DFT results

Ti2PtAgAl2 (space group P-6m2)
functional: r2SCAN
magnetic moment: 0.30 μB per atom

AmSc2Ra3O9 (space group P-3m1, trigonal)
functional: r2SCAN
magnetic moment: 0.20 μB per atom

Fr4RhO4 (space group C2/m)
functional: r²SCAN+rVV10
magnetic moment: 0.00 μB per atom

Ba3ScZr2O9 (space group P-3m1)
functional: r2SCAN
magnetic moment: 0.07 μB per atom

PdRhNiHf (space group Pmmm, orthorhombic)
functional: r2SCAN
magnetic moment: 0.15 μB per atom

CuNi2 (space group P-3m1, trigonal)
functional: r2SCAN
magnetic moment: 0.42 μB per atom

LiGdSe2 (space group R-3m)
functional: r2SCAN
magnetic moment: 0.00 μB per atom

PdCo (space group R-3m, rhombohedral)
functional: r2SCAN
magnetic moment: 1.12 μB per atom
measured: PdCo (Fm-3m): saturation moment per atom 1.16 μB (extrapolated to 0 K and infinite field, magnetic induction)

Mo10U5B24 (space group Pmmn, orthorhombic)
functional: r2SCAN
magnetic moment: 0.00 μB per atom

Ba4BiTe2 (space group I41/amd)
functional: r²SCAN+rVV10
magnetic moment: 0.13 μB per atom

IrCu2Cs2O6 (space group R-3m, rhombohedral)
functional: r2SCAN
magnetic moment: 0.00 μB per atom

AlRhNiTi (space group F-43m, cubic)
functional: r2SCAN
magnetic moment: 0.00 μB per atom